crystal  space group  functional  net moment [μB per atom]
Au2 Mo3 V3  R32, No. 155  optB88-vdW  0.19